When 2H-elemental silicon (shear strain of +2.25% between the [11$\bar{2}$0] and [0001] directions) is calculated with mBJ, the calculated smallest direct gap is 1.707 eV. Measurements on unstrained Si (phase not stated) find a smallest direct gap of 3.4 eV (4.2 K, at the Γ point).
When Mg7S2Se2Te3 (R3m) is calculated with DFT (r2SCAN), the volume is 28.1 Å³ per atom.